Simulation summary

Crystal & Symmetry & Method & Optical absorption per unit volume of a small spherical particle in water between 400 and 700 nm [μm²/μm³] & Optical absorption per unit volume of a small spherical particle in water between 700 and 1350 nm [μm²/μm³] \\
\hline
La3Nb2P2N4 & I4/mmm & r2SCAN & 9.1 & 2.3 \\
Ni2IrZn & Cmmm, No. 65 & r2SCAN & 16 & 3.7 \\